Simulation summary

| Formula | Symmetry | System | Theory | Remark | Result |
|---|---|---|---|---|---|
| Pd2Ca4N | I4/mmm, no. 139 | O_{i}^{×}, 35-atom cell | AM05 | - | electronic DOS in a window of about ±0.4 eV centered on the Fermi energy 0.329 states/eV per atom |
| AlGa2Fe6 | C2/m, no. 12 | Al_{Ga}^{×}, 27-atom cell | BEEF-vdW | - | electronic DOS in a window of about ±0.4 eV centered on the Fermi energy 0.643 states/eV per atom; near-E_F spin polarization -34.96 %; net spin magnetization integrated over the cell 41.25 μ_B; largest single-site spin moment (m_max) 2.398 μ_B |
| NiCu2O3 | Pmmn, no. 59 | - | r2SCAN meta-GGA | not the ground state | electronic DOS in a window of about ±0.4 eV centered on the Fermi energy 0.365 states/eV per atom; near-E_F spin polarization 9.47 %; largest single-site spin moment (m_max) 1.629 μ_B |
| Zn2Pd3Hf3 | P63/mcm, no. 193 | - | HSE06 hybrid DFT | doubtful: the average over energy may be far from the value at the Fermi level itself, and can even change the other way | electronic DOS in a window of about ±0.4 eV centered on the Fermi energy 0.511 states/eV per atom |
| Zn2Co3Ge2 | R-3m, no. 166 | Pd_{Co} (11-fold site), 1 in 12 | MS-PBEl | - | electronic DOS in a window of about ±0.4 eV centered on the Fermi energy 0.575 states/eV per atom |
| Pt2Te3 | R-3m | Sn substituting for Pt (next to 6 Te), 1 in 16 | HSE06 hybrid DFT | - | electronic DOS in a window of about ±0.4 eV centered on the Fermi energy 0.234 states/eV per atom |
| PtTaSe2Te2 | P-3m1, no. 164 | V_{Se}^{×}, 24-atom cell | optPBE-vdW | - | electronic DOS in a window of about ±0.4 eV centered on the Fermi energy 0.492 states/eV per atom |
| Mo4Ta | I4/mmm, no. 139 | V_{Ta}^{×}, 25-atom cell | HSE06 hybrid DFT | - | electronic DOS in a window of about ±0.4 eV centered on the Fermi energy 0.522 states/eV per atom |
| Ta2Sc4B3C | P1, no. 1 | - | MS-B86bl | - | electronic DOS in a window of about ±0.4 eV centered on the Fermi energy 0.602 states/eV per atom |
| Ni3TiSi8 | R-3m, no. 166 | - | r2SCAN meta-GGA | - | electronic DOS in a window of about ±0.4 eV centered on the Fermi energy 0.354 states/eV per atom |
| BiLa2S | R-3m, no. 166 | Ba_{La}, 1 in 14 | DFT (PBEsol) | - | electronic DOS in a window of about ±0.4 eV centered on the Fermi energy 0.454 states/eV per atom |
| Ta3B4 | Immm | W substituting for Ta (7-fold site), 1 in 15 | r²SCAN+SOC | - | electronic DOS in a window of about ±0.4 eV centered on the Fermi energy 0.272 states/eV per atom |
| Hf6C5 | R-3m | neutral Hf vacancy (site 3 of 3), 33-atom cell | r2SCAN meta-GGA | - | electronic DOS in a window of about ±0.4 eV centered on the Fermi energy 0.317 states/eV per atom |
| Sc2GeS | R-3m, no. 166 | - | r²SCAN+rVV10 | - | electronic DOS in a window of about ±0.4 eV centered on the Fermi energy 0.262 states/eV per atom |
| Ta3S2 | I4/mmm, no. 139 | O_{i}^{×}, 25-atom cell | r2SCAN meta-GGA | - | electronic DOS in a window of about ±0.4 eV centered on the Fermi energy 0.524 states/eV per atom |
| TcRb2F6 | P-3m1, no. 164 | F_{i}^{×}, 27-atom cell | DFT (PBEsol) | doubtful: the average over energy may be far from the value at the Fermi level itself, and can even change the other way | electronic DOS in a window of about ±0.4 eV centered on the Fermi energy 0.794 states/eV per atom |
| Ca5Bi3 | P63/mcm | As substituting for Bi, 1 in 12 | r²SCAN+SOC | - | electronic DOS in a window of about ±0.4 eV centered on the Fermi energy 0.276 states/eV per atom |
| CoRuTaMg | F-43m, no. 216 | Ni_{Co}, 1 in 8 | DFT (PBEsol) | - | electronic DOS in a window of about ±0.4 eV centered on the Fermi energy 0.405 states/eV per atom |
| NiAs-type AlP | P63/mmc, no. 194 | - | HSE06 hybrid DFT | - | electronic DOS in a window of about ±0.4 eV centered on the Fermi energy 0.104 states/eV per atom |
| Nb5Ba2O9 | P4/mmm, no. 123 | Sc_{Ba}, 1 in 4 | HSEsol | - | electronic DOS in a window of about ±0.4 eV centered on the Fermi energy 0.131 states/eV per atom |
| Mo5Ta3 | I4mm, no. 107 | Ti_{Ta} (next to 8 Mo and 6 Ta), 1 in 12 | r2SCAN meta-GGA | - | electronic DOS in a window of about ±0.4 eV centered on the Fermi energy 0.552 states/eV per atom |
| MgV2O4 | Imma | Sb substituting for Mg, 1 in 4 | DFT (PBEsol) | - | electronic DOS in a window of about ±0.4 eV centered on the Fermi energy 0.455 states/eV per atom; near-E_F spin polarization 83.29 %; net spin magnetization integrated over the cell 17 μ_B; largest single-site spin moment (m_max) 1.803 μ_B |
| Ni3Rh3Nb2 | Pmmm, no. 47 | O_{i}^{×}, 32-atom cell | HSE06 hybrid DFT | - | electronic DOS in a window of about ±0.4 eV centered on the Fermi energy 0.357 states/eV per atom |
| TiZr2N | Immm, no. 71 | H_{i}^{×}, 36-atom cell | HSE06 hybrid DFT | - | electronic DOS in a window of about ±0.4 eV centered on the Fermi energy 0.450 states/eV per atom |